formula, case, functional, remark, isotropic hyperfine parameter a for zirconium-91 [MHz]
monoclinic ZrO₂, "Cl incorporated on the O sublattice, charge +2, spin 1/2, on the O site with 3 Zr at a mean 2.09 Å, about C1 symmetry, nucleus: Zr with 7 O at 2.06 to 2.30 Å and 1 Cl at 2.95 Å, 2.19 Å from the atom with the most spin", HSE06, this charge is never the stable one; the isotropic part is numerically unsure by about 3 MHz; the isotropic part lacks core polarization, 7.45